DFT results

[DFT-HSE06] tetragonal Cs4SnTe4 (I-42m, No. 121): calculated Eg^dir = 2.56 eV
[DFT-r2SCAN] monoclinic Mg2IrO4 (C2/m, No. 12) (remark: the magnetic order is undecided): magnetic moment = 0.0 μ_B/atom
[DFT-r2SCAN] triclinic Lu3O4 (P-1, No. 2): density ρ = 9.43 g cm⁻³, E_compound − E_competing phases = 47 meV/atom, cohesion energy = 7.11 eV/atom, electronic DOS g(EF) = 0.06 per eV per atom
[r²SCAN+U] monoclinic Sr4NiO5 (C2/m, No. 12), no spin: calculated band-gap energy = 2.8 eV
[DFT-r2SCAN] orthorhombic ScIrSi (Pnma, No. 62): density ρ = 9.23 g cm⁻³, E_compound − E_competing phases = -116 meV/atom, cohesion energy = 6.51 eV/atom, electronic DOS g(EF) = 0.26 per eV per atom
[DFT-r2SCAN] (01-12)-oriented rhombohedral NaClF2 surface (R-3m, No. 166): surface energy σ = 0.1 J/m2
[r²SCAN+rVV10] CoGaTaS5 (P63mc): cell volume per atom = 18 Å3/atom
[DFT-r2SCAN] rhombohedral Zn2ZrO4 (R-3m, No. 166): density ρ = 5.87 g cm⁻³, E_compound − E_competing phases = 156 meV/atom, cohesion energy = 5.24 eV/atom